First-principles data

When the lithium-vacancy pair (LiMg–VO) in magnesium oxide (ground-state configuration in each charge state) is calculated with HSE06 hybrid DFT (remark: not checked against measurements), the relaxation volume at charge +1, Fermi level at the top of the valence band is 2.7 Å3, the V_rel (q = +1, EF = CBM) is 13.1 Å3, the minimum dE_f/dε over defect orientations for biaxial tensile strain in the (001) plane, q = +1, EF at the VBM is -63 meV/%, the upper bound over defect orientations of the formation energy change per unit tensile biaxial strain in the (001) plane, charge +1, Fermi level at VBM is -26 meV/%, the minimum ∂E_form/∂ε over orientations, uniaxial tension along [110] with lateral relaxation, charge state +1, Fermi level at Ev is -30 meV/% and the max ∂E_form/∂ε for [110] uniaxial stress, tension positive, maximum taken over orientations, charge state q = +1, εF = VBM is -13 meV/%.